| crystal | system | functional | remark | elastic constant C11 [GPa] | elastic constant C22 [GPa] | elastic constant C33 [GPa] | elastic constant C23 [GPa] | elastic constant C13 [GPa] | elastic constant C12 [GPa] |
|---|---|---|---|---|---|---|---|---|---|
| titanium-doped ZrO2 in the polar Pca2_1 phase, Ti on 6.25% of cation sites | (111) film, +3% biaxial strain, Zr30Ti2O64 SQS cell, single domain, axis 1 = long axis, axis 3 ∥ P (fluorite reference) | r2SCAN+rVV10 | not checked against measurements; the polar phase is strongly distorted | 181 | 327 | 349 | 93 | 31 | 42 |